Simulation summary

| compound | symmetry | system | theory | result |
|---|---|---|---|---|
| PdSi | P213 | (001) surface, 4.9 Å film | DFT-PBE | average nearest-neighbor distance 2.494 Å; slab thickness between the outermost nuclei 3.057 Å; closest atom–atom distance 2.472 Å |
| MnAs (manganese monoarsenide) | Pnma, #62 | (001) surface plane, 11.9 Å film | DFT-PBEsol | average nearest-neighbor distance 2.356 Å; slab thickness between the outermost nuclei 11.21 Å; closest atom–atom distance 2.315 Å |
| MgCdZnO<sub>3</sub> (100) | Imm2, #44 | 10.0 Å film | DFT-PBEsol | average nearest-neighbor distance 1.973 Å; slab thickness between the outermost nuclei 8.505 Å; closest atom–atom distance 1.873 Å |
| ordered VSe<sub>0.5</sub>S<sub>0.5</sub> (100) | Pmmn, #59 | 6.4 Å film | DFT-PBEsol | average nearest-neighbor distance 2.288 Å; slab thickness between the outermost nuclei 5.455 Å; closest atom–atom distance 2.193 Å |
| Ti<sub>5</sub>C<sub>2</sub>N<sub>3</sub> (010) | Immm, #71 | 4.3 Å film | DFT-PBE | average nearest-neighbor distance 2.069 Å; slab thickness between the outermost nuclei 2.280 Å; closest atom–atom distance 1.999 Å |
| Pb<sub>6</sub>S<sub>5</sub>Se (10-10) | P-3m1, #164 | 7.3 Å film | DFT-PBEsol | average nearest-neighbor distance 2.719 Å; slab thickness between the outermost nuclei 6.247 Å; closest atom–atom distance 2.684 Å |
| Cd<sub>3</sub>S<sub>2</sub>Se (010) | Imm2, #44 | 18.8 Å film | DFT-r2SCAN | average nearest-neighbor distance 2.537 Å; slab thickness between the outermost nuclei 17.22 Å; closest atom–atom distance 2.472 Å |
| ordered Ge<sub>0.5</sub>Si<sub>0.5</sub>O<sub>2</sub> (001) | P2/c, #13 | 9.3 Å film | DFT-r2SCAN | average nearest-neighbor distance 1.711 Å; slab thickness between the outermost nuclei 8.846 Å; closest atom–atom distance 1.617 Å |
| RbNaTiF<sub>6</sub> (110) | F-43m, #216 | 6.0 Å film | DFT-PBE | average nearest-neighbor distance 2.024 Å; slab thickness between the outermost nuclei 5.531 Å; closest atom–atom distance 1.822 Å |
| InAl2AsSb2 | I-4m2 | (100) surface, 4.3 Å film | DFT (LDA) | average nearest-neighbor distance 2.539 Å; slab thickness between the outermost nuclei 3.194 Å; closest atom–atom distance 2.374 Å |
| S3 Te1 V1 W1 | Pmn21 | freestanding sheet, 1L nanosheet | PBE+D3(BJ) | average nearest-neighbor distance 2.423 Å; thickness between the outermost atoms 3.418 Å; cell length a 3.257 Å; unit-cell parameter b 5.611 Å |
| CdMnBr<sub>4</sub> | - | ultrathin sheet | DFT-PBEsol | average nearest-neighbor distance 2.684 Å; thickness between the outermost atoms 3.089 Å; cell length a 3.880 Å; unit-cell parameter b 6.757 Å; mean separation ⟨d⟩ between bromine and its 3 closest neighbors 2.717 Å |
| SnBiSbTe4 | C2/m | sheet, 2 layers | r²SCAN+rVV10 | average nearest-neighbor distance 3.073 Å; thickness between the outermost atoms 25.23 Å; average interlayer spacing 14.01 Å |
| Ga<sub>5</sub>P<sub>2</sub>As<sub>2</sub>Sb (11-20) | R3m, #160 | 4.1 Å film | DFT-PBE | average nearest-neighbor distance 2.388 Å; slab thickness between the outermost nuclei 3.086 Å; closest atom–atom distance 2.315 Å |
| rutile vanadium(IV) oxide (100) | - | 9.2 Å film | DFT-PBE | average nearest-neighbor distance 1.840 Å; slab thickness between the outermost nuclei 8.836 Å; closest atom–atom distance 1.753 Å |
| Ga<sub>2</sub>Al<sub>2</sub>GeO<sub>8</sub> (001) | C2/m, #12 | 15.2 Å film | DFT-PBEsol | average nearest-neighbor distance 1.827 Å; slab thickness between the outermost nuclei 14.62 Å; closest atom–atom distance 1.743 Å |